First-principles data

Formula, Space group, Case, Theory, Remark, Surface energy [J/m²]
Mn2Ga2Si (11-21) surface, P-3m1, -, r2SCAN meta-GGA, -, 1.28
big-cube Zr4Cu2O (110) surface, -, -, r²SCAN+rVV10, -, 2.19
LuTe3 (010) surface, Cmcm, -, optB86b-vdW, -, 0.21
Mg2ZnTe3 (101) surface, Cc, -, r2SCAN meta-GGA, -, 0.36
NiGaGe (100) surface, F-43m, spin-restricted, r2SCAN meta-GGA, -, 1.49
1T-TaS2 (0001) surface, -, -, rev-vdW-DF2, -, 0.21
MnFe8 (105) surface, I4/mmm, -, r2SCAN meta-GGA, -, 2.46
K3Mo2Cl9 (21-30) surface, P63/m, -, r²SCAN+U+rVV10, -, 0.20
Zn2Ge2SbAs3, C2, (310) surface, r²SCAN+rVV10, may be polar, 0.87
Zr3Tc2Tl (001) surface, P4/mmm, -, r2SCAN meta-GGA, -, 1.19
Zr2SeS2 (111) surface, Fddd, -, r2SCAN meta-GGA, -, 0.65
Sc3N2 (401) surface, C2/m, -, r2SCAN meta-GGA, -, 1.87
YPdAg, Pmma, (110) surface, r2SCAN meta-GGA, perhaps lowered by a distortion, 0.97
MnNi7 (111) surface, Fm-3m, -, r2SCAN meta-GGA, -, 2.09
HfTiCu (110) surface, P4/nmm, -, r2SCAN meta-GGA, -, 2.10
ordered LiTe0.5S1.5 (001) surface, P21/c, -, r²SCAN+rVV10, -, 0.37
CaIrO3-type MgGeO3 (131) surface, -, -, r²SCAN+rVV10, -, 1.50
Ga5As3Te3 (110) surface, Cm, -, r²SCAN+rVV10, may be polar, 0.70
hexagonal Laves phase MgIr2 (11-23) surface, -, -, r2SCAN meta-GGA, -, 2.09
YHf2B6, P6/mmm, (20-21) surface, r2SCAN meta-GGA, -, 2.94
Mn2Fe21B6 (100) surface, Fm-3m, -, r2SCAN meta-GGA, -, 2.61
spinel CdFe2O4, Fd-3m, (311) surface, r²SCAN+U+rVV10, may be polar, 1.49
monoclinic Rb2MoO4 (40-1) surface, -, -, r²SCAN+rVV10, -, 0.34
BaSrSb3 (001) surface, Pnna, -, r²SCAN+rVV10, -, 0.58